{"formula": "W(110) surface with a 1/2 ML (2×1) oxygen overlayer in threefold sites", "case": "surface W atom (bonded to 2 O and 10 W, and to Zn of the adsorbate; 1.2 Å below the adsorbate-free surface's top heavy atom) beside the adsorbed product of the step ZnEt2 → ZnEt* + Et*, adsorbed at an areal density of 0.88/nm²", "xc": "RPBE ΔSCF on r2SCAN+rVV10 geometries", "remark": "its lab check passed, but had no case like this; the product may have lower forms", "W 4f7/2 BE (vs. E_F, one-point calibration to experiment) [eV]": 31.68, "ΔBE(W 4f7/2) vs. the substrate peak [eV]": 0.28}